Simulation summary

Task: estimate the ωB97M-V/C-PCM//B3LYP-D4 result for the reaction of aqueous HCl with Ga(OH)₂(H₂O)-OIn(OH)₂(H₂O) (a model cluster for oxides of In, Ga, Zn or Sn, including IGZO and ITO) that breaks the Ga-O bond (3 extra explicit H2O, [preassociated etchant] = 1 M, via initial coordination of the entering group to the metal) (remark: this method missed its lab check; in ωB97M-V/SMD it lies below a neighboring minimum, so is no barrier from that side; includes the metal's uptake of water; the metal may hold too few waters; forms with a further bridge, which can be much lower, were left out).
Answer: ΔG_TS2 relative to the free reactants (Ga-O breaking, T = 25 °C) -86.4 kJ mol⁻¹

Q: What does transition-state theory with Eckart tunneling on r2SCAN-D4//ωB97X-D3(BJ) give for the insertion reaction SiHCl₃ + SiH₂ → SiH₂ClSiHCl₂ in the gas phase (remark: the same calculation in ωB97M-V missed its lab check on rates; overstated, as the saddle lies below the reactants; may be far slower at low pressure)?
A: The log10(k_∞/cm³ molecule⁻¹ s⁻¹) at 100 °C is -9.4, the log10(k_∞/cm³ molecule⁻¹ s⁻¹) at 200 °C is -9.7, the log10(k_∞/cm³ molecule⁻¹ s⁻¹) at 300 °C is -10.2 and the log10(k_∞/cm³ molecule⁻¹ s⁻¹) at 400 °C is -10.6.

Q: What does PBE0-D3(BJ) give for the gas-phase reaction ZnMe(hfac) → ZnMe + hfac (hfac: hexafluoroacetylacetonato) (remark: not checked against measurements)?
A: The ΔH_diss(298 K) of the bond is 423.4 kJ mol⁻¹ and the reaction entropy change at 298 K, 1 bar is 179 J/(mol K).

Q: What does rev-vdW-DF2 give for *AlHCl₂ → *AlCl₂ + *H over Ir(111) (remark: this method missed its lab check)?
A: The TS energy vs. gas-phase reactant is -2.91 eV.

Task: estimate the r2SCAN+rVV10 result for a top Zr atom (originally bonded to 6 O) carrying 1 CF3COO (the surface has 1 H on its O atoms) on unmodified (1̄11) face of monoclinic-phase ZrO₂ (1.33 nm² slab cell).
Answer: atomic charge of Zr from Bader analysis 2.72 e, total ligand charge from Bader analysis -0.78 e, outward shift of the Zr atom 0.04 Å, shortest bond length between the Zr atom and the surface 2.08 Å and number of remaining Zr–surface bonds 6

Q: What does ωB97M-V/SMD//B3LYP-D4 give for the first transition state in the aqueous cleavage of the Si-N bond of Si(NHSiH3)2(NH2)-NH2 (a cluster model of silicon nitride) by F⁻ (3 further explicit waters, etchant at 1 mol/L, associative path; at this point: Si-F forms)?
A: The Wiberg bond index of the Si–N bond to the leaving group is 0.80, the intrinsic atomic orbital partial charge on the central silicon atom is 1.72 e, the partial charge on the leaving nitrogen from intrinsic atomic orbital analysis is -1.03 e and the Wiberg bond index of the forming Si–F bond is 0.21.

Task: estimate the PBEsol result for CoSi₂ [Fm3̄m, cubic] (C1 (fluorite) structure, fully relaxed tensile deformation in the [110] direction) (remark: the same calculation in r2SCAN missed its lab check; in r2SCAN an instability sets in before the peak).
Answer: ideal strength in tension (first peak of the true stress vs. strain curve) 27.4 GPa

Q: What does RPBE give for a single Ru adatom at a B step (with a triangular microfacet) of Ni(111) (remark: the same calculation in r2SCAN+rVV10 missed its lab check on metal adatoms; one such structure, met by chance)?
A: The adsorption energy of the atom from vacuum, after it has incorporated into or reconstructed the surface is -4.946 eV.

Task: estimate the r2SCAN+rVV10 result for a C atom (bonded to 3 H and C; C-C 1.53 Å; 0.3 Å below the adsorbate-free surface's top heavy atom) of intact adsorbed GaEt3 on bare a-InGaZnO₄ (adsorbed at an areal density of 0.86/nm²) (remark: one small patch, and a learned potential made the glass; partly dissociated, with a bond stretched by over 18%; at best metastable, as a reacted form is lower).
Answer: minimum C–H bond length 1.09 Å and longest C–H bond 1.10 Å

Q: What does HSE06 give for a niobium interstitial defect in diamond cubic Si [Fd3̄m, cubic] (charge 0, spin 1/2, about C3v symmetry, nucleus: Nb with 10 Si at 2.45 to 2.81 Å, part of the defect and with the most spin) (remark: transition-metal guests' couplings missed their lab check; sensitive to the k-mesh; much of the isotropic part may be the PAW potential's error; the PAW potential put a test molecule's isotropic part far off; the orbital term is left out, and may be large)?
A: The A_iso(⁹³Nb) is -69.3 MHz.

Task: estimate the r2SCAN result for Au₄Ca₃ [R3̄, rhombohedral].
Answer: hexagonal lattice constant a 13.780 Å and c-axis length of the hexagonal unit cell 5.918 Å

Task: estimate the ωB97M-V/SMD//B3LYP-D4 with no outer waters result for [Cd(NO₃)₂(H₂O)₄](aq) (pentagonal bipyramidal, singlet, ligand bound by 3 O; ligand, in any protonation state: nitrate).
Answer: lowest Wiberg bond order from Cd to the ligand's O 0.06, highest Wiberg bond order from Cd to the ligand's O 0.08, smallest WBI between Cd and a coordinated water molecule 0.10 and Cd–H₂O Wiberg bond order (highest value) 0.11

Task: estimate the B2GP-PLYP-D3(BJ)//ωB97X-D3(BJ) result for Br⁻ formation from gaseous MoClBr₂ by electron-induced ion-pair dissociation, leaving MoClBr⁺ (remark: not checked against measurements).
Answer: reaction threshold energy from thermochemistry at 0 K 8.62 eV

Q: What does PBEsol ΔSCF on r2SCAN+rVV10 geometries give for a surface Ni atom (bonded to 4 Si, and to Mo of the adsorbate; 0.1 Å above the adsorbate-free surface's top heavy atom) beside reacted Mo(CO)6 (split into C5MoO5 (on Ni and Si) and CO (on Ni)) on bare NiSi(010), in the setting Pnma, whose b is the shortest axis (coverage 0.89 per nm²) (remark: its lab check passed, but had no case like this; the thin slab distorts; the surface is metastable, as it has a lower form; its calibration, in a metal, may not carry over; other products may be lower)?
A: The binding energy of the Ni 2p3/2 photoemission line (zero at the Fermi level, calibrated using one measured line) is 852.90 eV.

Task: estimate the DD-PBE0 on HSE06 geometries result for interstitial H next to interstitial O in alpha-Al2O3 [R-3c] (charge 0, spin 1/2, about C1 symmetry, nucleus: O with 2 Al at 1.80 to 1.89 Å and 1 O at 1.86 Å, part of the defect and with the most spin) (remark: this charge is never the stable one).
Answer: isotropic ¹⁷O hyperfine constant A_iso -71.5 MHz, ¹⁷O axial hyperfine parameter b with A∥ = a + 2b -106 MHz, nuclear quadrupole coupling constant of ¹⁷O -8.57 MHz and local spin population from Voronoi analysis 0.612 electrons

Task: estimate the r2SCAN+rVV10 result for the reaction HfI4 → HfI3* + I* at a full inhibitor layer of aniline (bound by aniline → C6H6N* + ½ H2; 1.9 per nm²), less one molecule per cell, on clean ruthenium (0001) surface (in-plane cell area 1.57 nm²) (remark: not checked against measurements; other bonds change too).
Answer: apparent barrier (transition state vs. separated reactants) -5.20 eV, activation barrier from the adsorbed state 0.07 eV, shift of the transition-state energy by the inhibitor, inhibited less uninhibited surface, each at its best site 0.38 eV and reaction energy to the adsorbed products, relative to the separated reactants -5.32 eV